Computed values

Q: What does GGA-PBE give for La2Ni3Si2 (P21/c)?
A: The max. atomic spin moment ms is 0.000 μB.

Q: What does HSE give for Cs2F6Si (No. 225) (-1% [111] uniaxial strain)?
A: The theoretical minimum direct band gap is 9.439 eV.